Within LDA on r2SCAN+rVV10 geometries, a free-standing (101) film of 6 cation layers cut from tetragonal (P42/nmc) ZrO2 (indexed on a 3.6 × 3.6 × 5.2 Å cell, bare, doped with 1 Sn for Zr per 45 Å² cell, dopants in the outermost cation layer) (remark: the same calculation in r2SCAN+rVV10 missed its lab check) is found to have a segregation energy from the film's middle (negative if favorable) of -0.179 eV per Sn.